DFT results

rutile TiO2 with 2 Y for Ti and 1 O vacancy in 8 formula units, lowest arrangement found, (101) film clamped to the lattice of IrO2, space group P1, the ideal rutile cell's axes by PBEsol on r2SCAN+rVV10 geometries (remark: this method missed its lab check; the rutile cell is partly reconstructed) => ε$_{∞}$ along a 5.70, b-axis optical permittivity 5.61, cc component of the high-frequency dielectric tensor ε$_{∞}$ 6.04
rutile TiO$_{2}$ with 3 Ti replaced by Zr in a supercell of 8 formula units, one SQS supercell relaxed to zero stress, Cm symmetry, parent rutile axes, a ≤ b by DFT-LDA (remark: the same calculation in PBEsol on the r2SCAN+rVV10 structure missed its lab check) => ε$_{∞}$ along a 6.26, b-axis optical permittivity 6.25, cc component of the high-frequency dielectric tensor ε$_{∞}$ 7.31
CaZrO$_{3}$ in its perovskite form, (110) epilayer, -2% equibiaxial strain, Pnma, pseudocubic axes chosen so that a ≤ b by DFT (PBEsol) (remark: the same calculation in PBEsol on the r2SCAN+rVV10 structure missed its lab check) => ε$_{∞}$ along a 4.73, b-axis optical permittivity 4.73, cc component of the high-frequency dielectric tensor ε$_{∞}$ 4.61
anatase TiO2 with 1 Ga for Ti and 1 interstitial Li in 16 formula units, lowest arrangement found, stress-free, space group C2, the ideal anatase cell's axes a ≤ b by PBEsol on r2SCAN+rVV10 geometries (remark: this method missed its lab check) => ε$_{∞}$ along a 6.62, b-axis optical permittivity 6.62, cc component of the high-frequency dielectric tensor ε$_{∞}$ 6.07
rutile-structured TiO$_{2}$ with 2 gallium substituted for titanium and 1 missing oxygen atom per 8 formula units, most energetically favorable configuration examined, (110) film with -2% biaxial misfit strain, symmetry Cm, ideal rutile parent-cell axes a ≤ b by DFT-LDA (remark: the same calculation in PBEsol on the r2SCAN+rVV10 structure missed its lab check; for one orientation of the dopants) => ε$_{∞}$ along a 5.99, b-axis optical permittivity 5.99, cc component of the high-frequency dielectric tensor ε$_{∞}$ 6.75
perovskite SrHfO3 with 6 Ba for Sr in 8 formula units, one quasi-random cell, stress-free, space group P2/m, pseudocubic axes a ≤ b ≤ c by DFT (PBEsol) (remark: the same calculation in PBEsol on the r2SCAN+rVV10 structure missed its lab check; its symmetry isn't settled) => ε$_{∞}$ along a 4.64, b-axis optical permittivity 4.64, cc component of the high-frequency dielectric tensor ε$_{∞}$ 4.71
(Al, F) co-doped rutile TiO$_{2}$ with 1 Al replacing Ti and 1 F replacing O in 8 formula units, (101) film strained to lattice-match MoO$_{2}$, minimum-energy configuration among those sampled, P1 space group, ideal rutile coordinate system by DFT (PBEsol) (remark: the same calculation in PBEsol on the r2SCAN+rVV10 structure missed its lab check; for one orientation of the dopants) => ε$_{∞}$ along a 5.54, b-axis optical permittivity 5.77, cc component of the high-frequency dielectric tensor ε$_{∞}$ 7.08
16-formula-unit anatase TiO$_{2}$ cell containing 2 Nd_Ti and 1 oxygen vacancy (V_O), most favorable arrangement found, P1 symmetry, no external stress, a ≤ b in the ideal anatase frame by DFT-LDA (remark: the same calculation in PBEsol on the r2SCAN+rVV10 structure missed its lab check) => ε$_{∞}$ along a 5.91, b-axis optical permittivity 6.19, cc component of the high-frequency dielectric tensor ε$_{∞}$ 5.56
rutile TiO$_{2}$ with 1 Ti replaced by Hf in a supercell of 8 formula units, (110) film, 0% biaxial strain, space group C2/m, ideal rutile axes with a ≤ b by DFT (PBEsol) (remark: the same calculation in PBEsol on the r2SCAN+rVV10 structure missed its lab check; for one orientation of the dopants) => ε$_{∞}$ along a 6.69, b-axis optical permittivity 6.69, cc component of the high-frequency dielectric tensor ε$_{∞}$ 8.05
rutile TiO2 with 1 Y for Ti and 1 F for O in 8 formula units, lowest arrangement found, stress-free, space group Cm, the ideal rutile cell's axes a ≤ b by DFT-LDA (remark: the same calculation in PBEsol on the r2SCAN+rVV10 structure missed its lab check) => ε$_{∞}$ along a 6.26, b-axis optical permittivity 6.26, cc component of the high-frequency dielectric tensor ε$_{∞}$ 7.06
perovskite SrTiO3 with 4 Ca for Sr in 8 formula units, one quasi-random cell, (001) film at +1% biaxial strain, space group Pm, pseudocubic axes a ≤ b by PBEsol on r2SCAN+rVV10 geometries (remark: this method missed its lab check; for one orientation of the dopants) => ε$_{∞}$ along a 5.52, b-axis optical permittivity 5.90, cc component of the high-frequency dielectric tensor ε$_{∞}$ 6.05
anatase TiO$_{2}$ co-doped with 1 Sb on Ti and 1 N on O sites per 8 formula units, lowest-energy ordering found, mechanically free, monoclinic Cm, ideal anatase axes chosen so that a ≤ b by DFT-LDA (remark: the same calculation in PBEsol on the r2SCAN+rVV10 structure missed its lab check) => ε$_{∞}$ along a 6.40, b-axis optical permittivity 6.78, cc component of the high-frequency dielectric tensor ε$_{∞}$ 6.32
SrSnO$_{3}$ in its perovskite form, (001) epilayer, +3% equibiaxial strain, Pnma, pseudocubic axes chosen so that a ≤ b by DFT (PBEsol) (remark: the same calculation in PBEsol on the r2SCAN+rVV10 structure missed its lab check) => ε$_{∞}$ along a 4.73, b-axis optical permittivity 4.73, cc component of the high-frequency dielectric tensor ε$_{∞}$ 4.61
(La + Ta)-doped rutile TiO$_{2}$ (16-f.u. cell, Ti sites substituted with 1 La and 1 Ta), lowest-energy configuration found, relaxed to zero stress, space group P1, parent rutile axes with a ≤ b by DFT (PBEsol) (remark: the same calculation in PBEsol on the r2SCAN+rVV10 structure missed its lab check; the rutile cell is partly reconstructed; the rutile cell can't hold a distortion that may lower it) => ε$_{∞}$ along a 6.56, b-axis optical permittivity 6.65, cc component of the high-frequency dielectric tensor ε$_{∞}$ 7.80
a (111) superlattice of perovskite SrTiO3 and SrZrO3, 1 and 1 cation planes in turn, stress-free, space group P21/c, pseudocubic axes a ≤ b ≤ c by DFT-LDA (remark: the same calculation in PBEsol on the r2SCAN+rVV10 structure missed its lab check) => ε$_{∞}$ along a 5.36, b-axis optical permittivity 5.38, cc component of the high-frequency dielectric tensor ε$_{∞}$ 5.38
rutile TiO2 with 1 Sn for Ti in 8 formula units, (110) film clamped to the lattice of IrO2, space group P1, the ideal rutile cell's axes a ≤ b by DFT (PBEsol) (remark: the same calculation in PBEsol on the r2SCAN+rVV10 structure missed its lab check) => ε$_{∞}$ along a 6.91, b-axis optical permittivity 6.92, cc component of the high-frequency dielectric tensor ε$_{∞}$ 7.66